DFT results

HSE06+D3(BJ) predicts that a sheet of La2PbI2 (P-3m1) (3 layers) has a theoretical band-gap energy of 0.52 eV.
DFT (r2SCAN) gives the (11$\bar{2}$0) surface of Ir$_{3}$Co$_{4}$ (R$\bar{3}$m) (6.6 Å slab) a theoretical band-gap energy of 0.00 eV.
DFT (r2SCAN) gives the (110) surface of LiNbFeSn (F-43m) (4.3 Å film) a theoretical band-gap energy of 0.00 eV.
hybrid DFT (HSE06) gives Au$_{3}$SnSb$_{2}$ (I4/mmm) a theoretical band-gap energy of 0.00 eV.
hybrid DFT (HSE06) predicts that the (010) surface of Nb$_{3}$WMo$_{6}$ (P2$_{1}$/m) (4.5 Å slab) has a theoretical band-gap energy of 0.00 eV.
hybrid DFT (HSE06) predicts that the (010) surface of CaPtSi (Pnma) (8.7 Å slab) has a theoretical band-gap energy of 0.00 eV.
hybrid DFT (HSE06) gives K$_{2}$TaNbO$_{6}$ (Imm2) a theoretical band-gap energy of 3.52 eV. In the lab, KTa0.5Nb0.5O3 (alloy) shows a band gap of 3.6 eV.
PBEsol+DMFT predicts that VSn2TaTe2Se6 (Pm) has a theoretical band-gap energy of 0.00 eV.
hybrid DFT (HSE06) predicts that the (100) surface of WRuNi2 (I-4m2) (5.5 Å film) has a theoretical band-gap energy of 0.00 eV.
revM11 gives C8N4H24BrCl (P21) a theoretical band-gap energy of 10.68 eV.
hybrid DFT (HSE06) predicts that the (010) surface of AgGaO2 (Pna21) (7.1 Å film) has a theoretical band-gap energy of 2.13 eV. Experiment gives bulk AgGaO2 (β, cristobalite structure, Pna21) a band gap of 2.18 eV.
HSE12s+SOC gives the (010) surface of LaNi$_{2}$Al$_{5}$ (Immm) (10.5 Å slab) a theoretical band-gap energy of 0.00 eV.
hybrid DFT (HSE06) gives a (10$\bar{1}$0)-oriented film of Pd$_{6}$InBi$_{2}$ (thickness ≈ 13 Å, indices referred to the ordered cell, Ag substituted for the outermost Pd) a theoretical band-gap energy of 0.00 eV.
DFT (PBEsol) predicts that La$_{3}$Pd (Pnma) has a theoretical band-gap energy of 0.00 eV.
hybrid DFT (HSE06) gives Ba2Sr3Nb4O15 (P3m1) a theoretical band-gap energy of 4.22 eV.
ωB97X predicts that Tl$_{4}$CdHgSi$_{2}$Te$_{8}$ (P$\bar{4}$2m) has a theoretical band-gap energy of 4.81 eV.